Simulation summary

When wolframite-type magnesium tungsten oxide in P2/c is calculated with GGA-PBEsol, the calculated band gap is 3.31 eV. Measurements on it find a band gap of 4.06 eV (wolframite, direct, optical absorption).

We ran HSE on PbCdSTe in R3m and found that its calculated band gap is 1.15 eV.

We ran r2SCAN+D3(BJ) on GaBrF in P-1 and found that its calculated band gap is 3.12 eV.

When Ba<sub>3</sub>Ag<sub>3</sub>Cd<sub>2</sub>GaGe<sub>6</sub> in F222 is calculated with GGA-PBEsol, the calculated band gap is 0.00 eV.